Computed values

compound  case  theory  remark  stable charge q between the valence and conduction band edges of a-InGaZn4O7 [e]
Al_Zn defect near the interface between amorphous HfO2 and the amorphous InGaZn4O7 beneath it  0.1 Å into the amorphous InGaZn4O7 from interface 1  hybrid DFT (HSE06)  one site in one model; shallow levels aren't counted  1